Tl2CeU2Se6 (No. 12) by r²SCAN+rVV10 -> states at the Fermi level per eV per atom of its element (Se 4p) 0.020
Ti5Fe6Al (No. 71) by r2SCAN -> states at the Fermi level per eV per atom of its element (Ti 3d) 0.12, states at the Fermi level per eV per atom of its element (Fe 3d) 0.23, states at the Fermi level per eV per atom of its element (Al 3p) 0.23
InGa2Sn2 (P4/mbm) by r2SCAN -> states at the Fermi level per eV per atom of its element (In 5s) 0.15, states at the Fermi level per eV per atom of its element (In 5p) 0.41, states at the Fermi level per eV per atom of its element (Ga 4s) 0.12, states at the Fermi level per eV per atom of its element (Ga 4p) 0.34, states at the Fermi level per eV per atom of its element (Sn 5s) 0.099, states at the Fermi level per eV per atom of its element (Sn 5p) 0.42
Cr5Mn4 (No. 139) by r2SCAN -> states at the Fermi level per eV per atom of its element (Cr 3d) 0.43, states at the Fermi level per eV per atom of its element (Mn 3d) 0.54
Sc2ZnIn (Fm-3m) by r2SCAN -> states at the Fermi level per eV per atom of its element (Sc 3d) 1.29, states at the Fermi level per eV per atom of its element (Zn 3d) 0.015, states at the Fermi level per eV per atom of its element (In 5s) 0.015, states at the Fermi level per eV per atom of its element (In 5p) 0.067
Mg2PdIn2 (No. 141) by r2SCAN -> states at the Fermi level per eV per atom of its element (Pd 4d) 0.16, states at the Fermi level per eV per atom of its element (In 5s) 0.11, states at the Fermi level per eV per atom of its element (In 5p) 0.56
FeRu3Si2 (No. 123) by r2SCAN -> states at the Fermi level per eV per atom of its element (Fe 3d) 0.50, states at the Fermi level per eV per atom of its element (Ru 4d) 0.30, states at the Fermi level per eV per atom of its element (Si 3p) 0.088
LaMnAs2 (I4/mmm) by r2SCAN -> states at the Fermi level per eV per atom of its element (La 5d) 0.63, states at the Fermi level per eV per atom of its element (La 4f) 0.099, states at the Fermi level per eV per atom of its element (Mn 3d) 1.37, states at the Fermi level per eV per atom of its element (As 4s) 0.020, states at the Fermi level per eV per atom of its element (As 4p) 0.15
La2AuAl (No. 11) by r2SCAN -> states at the Fermi level per eV per atom of its element (La 5d) 0.79, states at the Fermi level per eV per atom of its element (La 4f) 0.083, states at the Fermi level per eV per atom of its element (Au 5d) 0.062, states at the Fermi level per eV per atom of its element (Al 3p) 0.50
MgRh5Al6 (No. 71) by r2SCAN -> states at the Fermi level per eV per atom of its element (Rh 4d) 0.40, states at the Fermi level per eV per atom of its element (Al 3p) 0.18
Cu2SF (No. 166) by r2SCAN -> states at the Fermi level per eV per atom of its element (Cu 3d) 0.70, states at the Fermi level per eV per atom of its element (S 3p) 0.80, states at the Fermi level per eV per atom of its element (F 2p) 0.18
SrAgGa4 (No. 63) by r2SCAN -> states at the Fermi level per eV per atom of its element (Sr 4d) 0.23, states at the Fermi level per eV per atom of its element (Ag 4d) 0.052, states at the Fermi level per eV per atom of its element (Ga 4s) 0.065, states at the Fermi level per eV per atom of its element (Ga 4p) 0.22
FrKSb3 (No. 69) by r²SCAN+rVV10 -> states at the Fermi level per eV per atom of its element (Sb 5s) 0.004, states at the Fermi level per eV per atom of its element (Sb 5p) 0.042
Sc2Co (I4/mcm) by r2SCAN -> states at the Fermi level per eV per atom of its element (Sc 3d) 1.09, states at the Fermi level per eV per atom of its element (Co 3d) 0.27
YTiSb (No. 129) by r2SCAN -> states at the Fermi level per eV per atom of its element (Y 4d) 0.83, states at the Fermi level per eV per atom of its element (Ti 3d) 0.81, states at the Fermi level per eV per atom of its element (Sb 5s) 0.005, states at the Fermi level per eV per atom of its element (Sb 5p) 0.050
Hf3RuAl3Si2 (No. 189) by r2SCAN -> states at the Fermi level per eV per atom of its element (Hf 5d) 1.05, states at the Fermi level per eV per atom of its element (Ru 4d) 0.61, states at the Fermi level per eV per atom of its element (Al 3p) 0.18, states at the Fermi level per eV per atom of its element (Si 3p) 0.11
Y3RhCu2 (No. 164) by r2SCAN -> states at the Fermi level per eV per atom of its element (Y 4d) 0.80, states at the Fermi level per eV per atom of its element (Rh 4d) 0.29, states at the Fermi level per eV per atom of its element (Cu 3d) 0.13
Y2FeIr4Si3 (P-4m2) by r2SCAN -> states at the Fermi level per eV per atom of its element (Y 4d) 0.64, states at the Fermi level per eV per atom of its element (Fe 3d) 0.43, states at the Fermi level per eV per atom of its element (Ir 5d) 0.26, states at the Fermi level per eV per atom of its element (Si 3p) 0.33
Sc5Pd2Pt (No. 140) by r2SCAN -> states at the Fermi level per eV per atom of its element (Sc 3d) 1.21, states at the Fermi level per eV per atom of its element (Pd 4d) 0.12, states at the Fermi level per eV per atom of its element (Pt 5d) 0.17
Sr6Ti3MoO14 (No. 25) by r²SCAN+U -> states at the Fermi level per eV per atom of its element (Sr 4d) 0.004, states at the Fermi level per eV per atom of its element (Ti 3d) 0.002, states at the Fermi level per eV per atom of its element (Mo 4d) 0.43, states at the Fermi level per eV per atom of its element (O 2p) 0.014
Y8Sn3Te4S (No. 166) by r²SCAN+rVV10 -> states at the Fermi level per eV per atom of its element (Y 4d) 0.42, states at the Fermi level per eV per atom of its element (Sn 5s) 0.002, states at the Fermi level per eV per atom of its element (Sn 5p) 0.11, states at the Fermi level per eV per atom of its element (Te 5s) 0.002, states at the Fermi level per eV per atom of its element (Te 5p) 0.059, states at the Fermi level per eV per atom of its element (S 3p) 0.037
ordered Ba2.5Sr0.5Bi2 (No. 12) by r²SCAN+rVV10 -> states at the Fermi level per eV per atom of its element (Ba 5d) 0.064, states at the Fermi level per eV per atom of its element (Sr 4d) 0.044, states at the Fermi level per eV per atom of its element (Bi 6s) 0.001, states at the Fermi level per eV per atom of its element (Bi 6p) 0.061
Cd2OSe (No. 36) by r2SCAN -> states at the Fermi level per eV per atom of its element (Cd 4d) 0.001, states at the Fermi level per eV per atom of its element (O 2p) 0.001, states at the Fermi level per eV per atom of its element (Se 4p) 0.026
Ba2Au3Zn4Bi (No. 115) by r2SCAN -> states at the Fermi level per eV per atom of its element (Ba 5d) 0.65, states at the Fermi level per eV per atom of its element (Au 5d) 0.048, states at the Fermi level per eV per atom of its element (Zn 3d) 0.006, states at the Fermi level per eV per atom of its element (Bi 6s) 0.034, states at the Fermi level per eV per atom of its element (Bi 6p) 0.40